Computed values

Within r²SCAN+rVV10, a (101) slab of L-antimony(III) oxyfluoride (terminated by F over Sb) is found to have a mean of the two principal surface stresses (tension positive) of 0.3 N/m. W17O47 in P2/m was studied in r²SCAN+U, where its saturation magnetic polarisation J_s equals 0.023 T and its spin polarization P at the Fermi energy equals 7 %. Se vacancy in CuBeGaSe3 in Cm (site 2a at 0.49 0 0.73) was studied in HSE06, where its acceptor ionization energy (0/-) equals 1.39 eV, its (0/-) thermodynamic transition level below the conduction band edge equals 0.41 eV, its (-/2-) thermodynamic transition level above the valence band edge equals 1.69 eV and its (-/2-) thermodynamic transition level below the conduction band edge equals 0.10 eV. SrCaNi3 in P3m1 was studied in r²SCAN+rVV10, where its layer thickness z_max − z_min from atomic coordinates equals 4.56 angstrom, its lattice strain on going from bulk to free-standing monolayer equals 0.3 %, its stacking period per layer in the parent crystal equals 8.32 angstrom and its distance of closest approach between atoms of different layers equals 4.33 angstrom. Within r²SCAN, the (111) surface of TiRuRhGa in F-43m (ending in half a plane of Rh over Ti) is found to have a work function of 4.03 eV. Within HSE06, the Sb_Si-H_i complex in zinc-blende Si0.5Ge0.5 (ordered arrangement of the alloy atoms) (remark: Sb_Si–H_i(0) can rearrange into a lower defect; Sb_Si–H_i can rearrange into a lower defect) is found to have a total spin moment for q = 0 of 0 μ_B. Within HSE06, the (010) surface of CsTmZnTe3 in Cmcm (ending in Cs over 2 Te, from the bulk band edges) (remark: 4f levels left out) is found to have a conduction band minimum below the vacuum level of 0.87 eV. Within HSE06, the S_As-V_Ga complex in CuAu-I ordered In0.5Ga0.5As in P-4m2 (ordered arrangement of the alloy atoms) (remark: v_Ga can rearrange into a lower defect) is found to have an E_bind for E_F = E_v + E_g/2 (> 0 is attractive) of 1.13 eV and an E_bind for n-type limit, E_F = E_c (> 0 is attractive) of 1.34 eV.